First-principles data

Task: estimate the r2SCAN-D4/SMD//B3LYP-D4 result for cleavage of the Si-N bond of SiF2-NH in ring SiF2NH(SiH2NH)3, a cluster model of silicon nitride, by HF plus H3O⁺ in water (reactants plus 3 explicit H2O, preformed etchant complex conc. 1 M, associative mechanism) (remark: this method missed its lab check; another path, with a much lower barrier, may be taken instead; ωB97M-V's Si-N barriers are far below those from measured etch rates).
Answer: activation free energy at 25 °C (largest rise from the reactants or any earlier minimum) 32.2 kJ/mol and log10(k_Eyring/s⁻¹) per bond at 25 °C with 1 mol/L pre-associated etchant 7.2

Task: estimate the optB88-vdW//rev-vdW-DF2 result for Al(acac)(CH3) on the Al/Ru-terminated RuAl(110) surface (acac: acetylacetonate) (remark: the same calculation in rev-vdW-DF2 missed its lab check).
Answer: ΔE_form (ref. Al(s), CH4(g), H2O(g), H2(g)) 1.67 eV

Q: What does r2SCAN+rVV10 give for the band of the antisymmetric deformation of CH3 bonded to C (mixed with the antisymmetric deformation of CH3 bonded to N; scissor of CH2 bonded to C and N; 7 modes per cell) at the reacting site after the step N-H* + Hf(NEtMe)4 → N-Hf(NEtMe)3* + HNEtMe on (NH2 + H)/Si(100)-(2×1) with one pair on every dimer and all pairs oriented alike along the row (cell area 1.2 nm²) (remark: the product may have lower forms)?
A: The ν̃_harm of the band's lowest-wavenumber component is 1460 cm^-1 and the highest harmonic normal-mode frequency within the band is 1495 cm^-1.

Q: What does r2SCAN molecular dynamics give for one impact of a neutral 25 eV F atom on bare Cu(111) (incident along the normal, on a line that passes 0.71 Å from Cu at the top and 1.90 Å from Cu at the top, slab at 0 K, depths below the host's highest atom, negative above it) (remark: one trajectory, not a mean)?
A: The potential energy gained by the system at time 123.2 fs is 11.49 eV and the potential energy gained by the system at time 499.8 fs is 4.42 eV.

Task: estimate the DFT-r2SCAN result for Os_i migration in trigonal Ta2C in No. 164.
Answer: Bader atomic charge of osmium in the transition-state configuration -1.20 e, magnetic moment of Os at the transition state 0 μ_B, transition-state relaxation volume 23.9 Å3, closest Os-C contact in the saddle-point configuration 2.08 Å and closest Os-Ta contact in the saddle-point configuration 2.22 Å

Q: What does ωB97M-V/SMD//B3LYP-D4 give for the aqueous cleavage of the Si-O bond of Si(OH)3-OC(O)CH3 (a cluster model of deposited SiO2) by F⁻ (3 further explicit waters, etchant at 1 mol/L, associative path) (remark: this method missed its lab check)?
A: The activation free energy at 25 °C (largest rise from the reactants or any earlier minimum) is 26.3 kJ/mol, the log10 of the reaction rate per bond in 1/s from the Eyring equation at 25 °C with 1 M etchant is 8.2 and the decimal logarithm of the second-order Eyring rate coefficient per bond in dm³ mol⁻¹ s⁻¹ at 25 °C and infinite dilution is 8.2.

Q: What does r2SCAN ΔSCF on r2SCAN+rVV10 geometries give for a Cl atom (bonded to H, and to Si of the surface) of intact adsorbed HCl on adsorbate-free β-Si3N4(10-10) (adsorbed at a surface density of 0.76 × 10¹⁴ per cm²) (remark: not checked against measurements; at best metastable, as a reacted form is lower; less sure, as electrons probably drifted into a level that the hole pulls down)?
A: The Cl 2p3/2 binding energy shift relative to Cl bonded to H in gas-phase HCl is 0.76 eV and the final-state contribution to the Cl 2p3/2 core-level shift relative to Cl bonded to H in gas-phase HCl is -2.13 eV.

Q: What does PBEsol on rescaled r2SCAN geometries give for Br trapped at a vacancy of Ta in Ta2N in P-31m (Br next to 7 Ta and 4 N, including the vacancy's formation, Br taken from Br2 gas, removed Ta referred to the pure element) (remark: not checked against measurements)?
A: The heat of solution without zero-point correction is 4.11 eV and the dissolution energy with r2SCAN zero-point correction is 4.14 eV.

Q: What does PBEsol on HSE06 geometries give for the Va_Ga–S_P pair in zinc-blende GaP in No. 216 (charge -1, spin 1/2, about Cs symmetry, nucleus: Ga with 4 P at 2.33 to 2.38 Å, 2.33 Å from the atom with the most spin, mean of 2 alike)?
A: The net unpaired spin inside the atomic Voronoi polyhedron is 0.008 electrons.

Q: What does DFT-HSE06 give for Sr_Al in wurtzite AlN in No. 186 (charge +2, spin 3/2, about Cs symmetry, nucleus: Al with 4 N at 1.84 to 1.91 Å, 1.91 Å from the atom with the most spin, mean of 4 alike) (remark: the ground state is unsure; the sign means little, as η is near 1)?
A: The aluminum-27 nuclear quadrupole coupling eQV_zz/h is -6.62 MHz and the EFG asymmetry parameter η is 0.99.

Q: What does PBEsol on r2SCAN geometries give for Au diffusion by exchange with a vacancy in cubic NbC in No. 225 (on the Nb sublattice, in a pair with one Nb vacancy) (remark: not checked against measurements; the ideal crystal is unstable in this method; an upper bound; activation energies built on it missed their lab check)?
A: The migration barrier in all three dimensions is 3.69 eV.

Task: estimate the B3LYP-D4/C-PCM result for the TS3 structure for aqueous F⁻ cleavage of the Ta-O bond of the Ta2O5 cluster model TaO(OH)2-OTaO(OH)2 (6 further explicit waters, etchant at 1 mol/L, a path on which the metal first binds the new group; at this point: Ta-O breaks).
Answer: Ta-O bond distance (bond to the leaving group) 3.477 Å and absolute value of the imaginary frequency 42 cm^-1

Q: What does DFT-r2SCAN give for Nb diffusion by exchange with a vacancy in hexagonal Ti5Si3 in No. 193 (on the Ti sublattice, in a pair with one Ti vacancy) (remark: this method missed its lab check)?
A: The E_a for diffusion at constant c_v is 3.15 eV.

Q: What does r2SCAN+rVV10 give for the etch step COF2(g) → COF (on 1 As) + F (on 1 Ga) (COF2 breaking its C-F bond) on clean GaAs(110) surface (1.35 nm² surface cell) (remark: the saddle covers only a later part of the step)?
A: The fluorine–carbon separation in the transition state for the bond that breaks is 1.65 Å and the lower-bound value of the transition structure's imaginary frequency is 229 cm^-1.

Task: estimate the DFT-r2SCAN result for Sn at the W Σ3 (111) symmetric tilt GB with [1-10] tilt axis (bcc) (most stable solute configuration, Γ = 1/0.70 atoms/nm²).
Answer: shortest Sn–W interatomic distance involving the solute 2.92 Å, Q_Bader(Sn solute) 0.01 e and Voronoi cell volume of the Sn solute 19.8 Å3

Q: What does RPBE//rev-vdW-DF2 give for the reaction Al(CH3CH(CH2)CH3)3Cl* + Cu* → Al(CH3CH(CH2)CH3)2Cl* + Cu(CH3CH(CH2)CH3)* on Al/Cu-terminated θ-CuAl2(101) (remark: only an estimate, as no saddle converged)?
A: The E_TS − E_IS, with the reactants adsorbed separately as the initial state is 0.51 eV.